Simulation summary

amorphous SiO2 with 4.1 OH per nm², band of the rock of CH3 bonded to N (the 3rd highest in wavenumber of 4 such; one mode per cell) at the reacting site after the step O-H* + O-Hf(C5H5)(NMe2)2* → (O)2Hf(C5H5)(NMe2)* + HNMe2 (earlier: HfCp(NMe2)3 binds at O-H and loses NMe2 as HNMe2), 1.5 nm² cell
functional: rev-vdW-DF2
remark: not checked against measurements; one small patch, and a learned potential made the glass; the product may have lower forms
IR band intensity per simulation cell (electric field along the surface normal): 0.1 km/mol